DFT results

Task: estimate the r²SCAN with semicore states result for a Ga atom (bonded to 4 O at 1.81 to 1.88 Å) in non-crystalline Ga-Zn oxide of metal composition Ga:Zn = 1:1 (sample 3, generated by quenching, no defect introduced) (remark: such values missed their lab check; a learned potential made the glass).
Answer: gallium-71 quadrupolar coupling C_Q -6.8 MHz

Task: estimate the LAK on r²SCAN geometries result for a Ga atom (bonded to 4 O; to 5 O without the defect; 2.97 Å from the defect) at interstitial H (charge -1; as a hydroxyl; nearest metals Ga at 2.4 Å, Zn at 2.5 Å, Zn at 2.5 Å, Ga at 2.6 Å and Ga at 2.7 Å) in non-crystalline Ga-Zn oxide of metal composition Ga:Zn = 5:1 (remark: such values missed their lab check; a learned potential made the glass; metals trap two of the electrons; includes a lasting rearrangement of the glass).
Answer: gallium-71 quadrupolar coupling C_Q 29.3 MHz

Q: What does LAK on r²SCAN geometries give for a Ga atom (bonded to 4 O; 3.46 Å from the defect) at an O vacancy holding one H (charge +1; as H on metal; the missing O was bonded to 3 Ga; nearest metals Ga at 1.8 Å, Ga at 1.9 Å, Ga at 2.9 Å, Ga at 3.5 Å and Zn at 3.5 Å) in amorphous Ga-Zn oxide (Ga:Zn = 2:1) (remark: such values missed their lab check; a learned potential made the glass; the sign means little, as η is near 1)?
A: The gallium-71 quadrupolar coupling C_Q is 7.9 MHz.

Task: estimate the LAK on r²SCAN geometries result for a Ga atom (with a share of the trapped electrons; neighbours O at 1.88, 1.90, 2.05 and 2.14 Å; nearest metal Ga at 2.44 Å; 3.93 Å from the defect) at an O vacancy holding one H (charge -1; as H on metal; the missing O was bonded to 1 In, 2 Ga and 1 Zn; nearest metals Ga at 1.7 Å, Zn at 2.1 Å, In at 2.3 Å, Ga at 2.6 Å and Ga at 3.4 Å) in amorphous 1:4:1 indium-gallium-zinc oxide (remark: such values missed their lab check; a learned potential made the glass; metals trap two of the electrons, and in HSE06 such forms are almost never as stable as charge +1; includes a lasting rearrangement of the glass).
Answer: gallium-71 quadrupolar coupling C_Q -27.7 MHz and quadrupolar asymmetry parameter ηQ 0.45

Q: What does HSE06 on r²SCAN geometries give for a Ga atom (bonded to 4 O; 3.07 Å from the defect) at an O vacancy holding one H (charge -1; as H on metal; the missing O was bonded to 1 Ga and 3 Zn; nearest metals Zn at 1.8 Å, Zn at 1.9 Å, Zn at 1.9 Å, Ga at 2.3 Å and Zn at 3.2 Å) in non-crystalline Ga-Zn oxide of metal composition Ga:Zn = 1:2 (remark: such values missed their lab check; a learned potential made the glass; metals trap two of the electrons, and in HSE06 such forms are almost never as stable as charge +1; the sign means little, as η is near 1)?
A: The gallium-71 quadrupolar coupling C_Q is 7.4 MHz.

Task: estimate the r²SCAN with semicore states result for a Ga atom (bonded to 4 O at 1.79 to 1.88 Å) in Ga2O3 with an amorphous structure (sample 5, generated by quenching, no defect introduced) (remark: such values missed their lab check; a learned potential made the glass; the sign means little, as η is near 1).
Answer: gallium-71 quadrupolar coupling C_Q -23.2 MHz

Q: What does LAK on r²SCAN geometries give for a Ga atom (with a share of the trapped electrons; neighbours O at 1.86, 1.88 and 1.91 Å; nearest metal Ga at 2.38 Å; 1.92 Å from the defect) at an O vacancy holding one H (charge -1; as H on metal; the missing O was bonded to 3 Ga; nearest metals Ga at 1.4 Å, Ga at 1.9 Å, Ga at 2.0 Å, Ga at 3.2 Å and Ga at 3.5 Å) in amorphous In-Ga oxide (In:Ga = 1:5) (remark: such values missed their lab check; a learned potential made the glass; metals trap two of the electrons, and in HSE06 such forms are almost never as stable as charge +1)?
A: The gallium-71 quadrupolar coupling C_Q is -30.9 MHz and the quadrupolar asymmetry parameter ηQ is 0.48.

Q: What does r2SCAN meta-GGA give for a Ga atom (neighbours O at 1.83, 1.96, 2.05 and 2.07 Å; H at 1.68 Å; nearest metal Ga at 2.94 Å; 1.68 Å from the defect) at an O vacancy holding two H (charge 0; as two H on metals; the missing O was bonded to 1 In and 2 Ga; nearest metals Ga at 2.0 Å, Ga at 2.2 Å, In at 2.3 Å, Ga at 2.8 Å and Ga at 3.5 Å) in amorphous In-Ga oxide (In:Ga = 1:2) (remark: such values missed their lab check; a learned potential made the glass)?
A: The gallium-71 quadrupolar coupling C_Q is 25.2 MHz and the quadrupolar asymmetry parameter ηQ is 0.58.

Q: What does r2SCAN meta-GGA give for a Ga atom (bonded to 4 O; 3.28 Å from the defect) at interstitial H (charge -1; as H on metal; nearest metals Ga at 1.7 Å, In at 1.8 Å, Ga at 2.7 Å, In at 3.1 Å and Ga at 3.3 Å) in non-crystalline In-Ga oxide of metal composition In:Ga = 1:1 (remark: such values missed their lab check; a learned potential made the glass; usually not the lowest form at this charge; includes a lasting rearrangement of the glass)?
A: The gallium-71 quadrupolar coupling C_Q is -13.6 MHz and the quadrupolar asymmetry parameter ηQ is 0.32.

Task: estimate the HSE06 on r²SCAN geometries result for a Ga atom (bonded to 5 O; 3.85 Å from the defect) at an O vacancy holding one H (charge -1; as H on metal; the missing O was bonded to 1 In, 1 Ga and 1 Zn; nearest metals In at 1.8 Å, Zn at 2.1 Å, Ga at 2.3 Å, In at 3.2 Å and In at 3.3 Å) in amorphous 2:3:1 indium-gallium-zinc oxide (remark: such values missed their lab check; a learned potential made the glass; it may ionize in a larger cell; metals trap two of the electrons, and in HSE06 such forms are almost never as stable as charge +1; includes a lasting rearrangement of the glass).
Answer: gallium-71 quadrupolar coupling C_Q -12.8 MHz

Q: What does r2SCAN meta-GGA give for a Ga atom (bonded to 4 O; to 5 O without the defect; 2.47 Å from the defect) at interstitial H (charge -1; as H on metal; nearest metals In at 1.8 Å, Ga at 2.5 Å, Ga at 2.8 Å, Ga at 2.9 Å and Ga at 3.0 Å) in non-crystalline In-Ga oxide of metal composition In:Ga = 2:1 (remark: such values missed their lab check; a learned potential made the glass; usually not the lowest form at this charge; includes a lasting rearrangement of the glass)?
A: The gallium-71 quadrupolar coupling C_Q is -16.5 MHz and the quadrupolar asymmetry parameter ηQ is 0.29.

Q: What does HSE06 on r²SCAN geometries give for a Ga atom (bonded to 5 O; to 4 O without the defect; 2.45 Å from the defect) at interstitial H (charge +1; as a hydroxyl; nearest metals Ga at 2.4 Å, Ga at 2.6 Å, In at 2.8 Å, In at 3.1 Å and Zn at 3.3 Å) in underdense amorphous InGaZnO4 of density 5.24 g/cm³ (remark: such values missed their lab check; a learned potential made the glass; includes a lasting rearrangement of the glass; the sign means little, as η is near 1)?
A: The gallium-71 quadrupolar coupling C_Q is 16.1 MHz.